Calculated properties

When NpTi2O6 (C2/m) is calculated with r2SCAN+U, the shear modulus is 71 GPa and the E-modulus is 186 GPa. When Cu3AsSe2S2 (Pmn21, orthorhombic) is calculated with DFT (r2SCAN), the mass density is 5.14 g/cc, the signed distance to the hull of all other phases (positive above) is 37 meV/atom and the atomization energy per atom is 3.41 eV atom⁻¹. We ran DFT (r2SCAN) on perovskite gadolinium scandium oxide and found that its shear modulus is 89 GPa and its E-modulus is 228 GPa. We ran DFT (r2SCAN) on an orthorhombic triiron boride(121) slab and found that its surface energy γ is 2.73 J m⁻².